Calculated properties

At the HSE06 level, tetragonal yttrium oxychloride shows a calculated E_gap of 6.49 eV.